First-principles data

Formula & Case & Method & Remark & Arrhenius activation energy of the reaction from the adsorbed state (250 °C) [eV] & Log10 of the rate constant of the reaction from the adsorbed state in s⁻¹ (250 °C) & Log10 of the reverse rate constant in s⁻¹ (250 °C) & Log10 of the reaction probability per collision (250 °C) \\
\hline
methylated amorphous SiO$_{2}$ with 2.8 Si-CH$_{3}$/nm² and 1.4 OH/nm² (model of SiOCH) & reaction OH* + iPrOH → OiPr* + H2O (iPrOH = isopropanol), 1.45 nm² supercell, gas pressure 10 Pa & transition-state theory on rev-vdW-DF2//r2SCAN+rVV10 & this method missed its lab check on sticking probabilities; one patch of a glass that a learned potential made; the slab may have a lower form & 1.25 & -0.5 & 1.2 & -11.0 \\